Computed values

r2SCAN meta-GGA predicts that Zn2Ge [No. 225] has a density of states N(E) averaged over approximately E_F ± 0.4 eV of 0.195 states/eV per atom and a maximum phonon frequency at Γ (simulation cell) of 199.1 cm^-1.
r2SCAN meta-GGA predicts that MgYScPt2 [No. 119] (+1% biaxial strain parallel to (001)) has a density of states N(E) averaged over approximately E_F ± 0.2 eV of 0.687 states/eV per atom, a strain energy of 1.671 meV atom⁻¹ and an average in-plane stress (σ_xx + σ_yy)/2 (tensile > 0) of 1.228 GPa.
N12 gives Sr2Zn2In2GaPb3 [No. 5] an atomic volume of 27 A^3/atom.
PET-MAD-S 1.6+D3(BJ) (machine-learned potential) gives CsBrF2 [No. 58] (at 4 gigapascals) an atomic volume of 21 A^3/atom.
DFT (PBEsol) gives BaSb [No. 187] (remark: doubtful: the gap is so narrow that the bands may be crossed or inverted) a computed bandgap energy of 0.1 eV.
GAM gives NbPb2CGe2 [No. 119] a density of states N(E) averaged over approximately E_F ± 0.2 eV of 0.590 states/eV per atom.
r2SCAN meta-GGA predicts that LiInS2 [No. 31] has a lowest zone-center optical phonon frequency (negative if imaginary) of 61.76 cm^-1, a direction-averaged lattice contribution to the thermal conductivity at 300 K of 5.835 W/(m K) and a Tr(κ_L)/3 at 300 K with zero isotopic mass variance of 5.881 W/(m K). In the lab, LiInS2 (Pna21) shows a thermal conductivity of 0.076 W/(cm K).
DFT (PBEsol) predicts that Mg4Mn4SiGe3 [No. 107] has an atomic volume of 16 A^3/atom.
DFT (PBEsol) gives Ga3AlP2Sb2 [No. 160] a formation enthalpy of -0.2 eV per atom.
r2SCAN meta-GGA predicts that MoPt2-type VNi2 (+3% [001] uniaxial strain, lateral dimensions fixed) (remark: without LO-TO splitting) has a top zone-centre optical mode of 267 cm^-1.
HSE06 hybrid DFT predicts that FeGeN2 [No. 194] (remark: without LO-TO splitting) has a top zone-centre optical mode of 783 cm^-1.
HSE06 hybrid DFT predicts that Nb4Mn [No. 87] (+3% biaxial strain parallel to (001)) has an atomic volume of 17 A^3/atom.
r2SCAN meta-GGA predicts that AgAlSiSe4 [I-4] (+2% uniaxial strain along [001]) has a static ε_r of 8.
r2SCAN meta-GGA gives BaSr2O3 [No. 164] a bulk modulus K of 87 GPa.
DFT (PBEsol) predicts that Rb2KTlBr4 [No. 10] has a lowest zone-center optical phonon frequency (negative if imaginary) of 29.01 cm^-1, a mean high-frequency relative permittivity of 3.073 and an isotropically averaged refractive index n(λ → ∞) of 1.753.
DFT (PBEsol) predicts that CaLa2Au [No. 166] has an atomic volume of 34 A^3/atom.
DFT (PBEsol) gives K2PtSb2 [No. 63] a bulk modulus K of 18 GPa.
PBEsol+DMFT gives TiAuAg2 [No. 139] a max. long-lived d moment (PM state) of 0.697 μ_B, a maximum short-time (τ = 0) d-shell moment of 1.793 μ_B and a quasiparticle mass renormalization of 1.587.
M11-L predicts that cubic BAs [No. 216] (-3% axial strain in the [001] direction) has a computed direct gap E_g,dir of 3.378 eV. As measured, unstrained BAs (F-43m) has a smallest direct gap of 4.12 eV (298 K, ellipsometry).
DFT (PBEsol) predicts that CsCu2BiCl6 [R-3] (-1% uniaxial strain along [0001]) has a strain energy of 0.072 meV atom⁻¹ and a stress along the uniaxial loading direction (positive for tension) of -0.064 GPa.
HSE06 hybrid DFT gives Si2ZrTiO8 [No. 35] a computed bandgap energy of 3.6 eV.
PET-OMAD-S (machine-learned potential) gives ZrNiSi [Pnma] a G_H of 94.67 GPa, an E_Hill of 237.3 GPa, a VRH Poisson's ratio of 0.253, a longitudinal wave speed c_L in a polycrystal of 6.513 km/s, a polycrystalline transverse sound velocity of 3.744 km/s and a Debye temperature from elastic constants of 506.6 K.
r2SCAN meta-GGA predicts that Ti2Ru3Al [No. 123] (+3.6% equibiaxial strain in (001), other strain components zero) has a mean distance to the closest neighbouring atom of 2.685 Å, a shortest Al–X distance (X in the first shell) of 2.689 Å and a maximum first-shell bond length around aluminum of 2.689 Å.
r2SCAN meta-GGA gives Mn5SSe3Te [No. 160] (remark: not the ground state; without LO-TO splitting) a top zone-centre optical mode of 306 cm^-1.
r²SCAN+rVV10 gives SrNi4O8 [R-3m] an atomic volume of 13 A^3/atom.
DFT-LDA predicts that Ti4IrCu [No. 123] has an atomic volume of 15 A^3/atom.
DFT (PBEsol) predicts that ZnPInS4 [No. 74] has a polycrystalline transverse sound velocity of 2.724 km/s and a Debye temperature from elastic constants of 336.6 K.
SevenNet-0 (machine-learned potential) predicts that Y2Ni2Te [No. 187] (+1% biaxial strain parallel to (0001)) (remark: without LO-TO splitting) has a top zone-centre optical mode of 159 cm^-1.
r2SCAN meta-GGA predicts that K2Be2PAs [No. 187] (remark: without LO-TO splitting) has a top zone-centre optical mode of 581 cm^-1.
r2SCAN meta-GGA gives Ca2ScTaO6 [No. 225] an atomic volume of 13 A^3/atom.
PBE0 gives MgAgInSe3 [No. 8] a computed bandgap energy of 1.8 eV.
r2SCAN meta-GGA gives Y2Ag2TeSSe2 [No. 8] a hole effective mass (harmonic mean over directions) of 0.444 m₀, a maximum phonon frequency at Γ (simulation cell) of 260.0 cm^-1 and a mixing enthalpy with respect to Cmm2 YAgSSe and Cmm2 YAgTeSe of 7.212 meV atom⁻¹.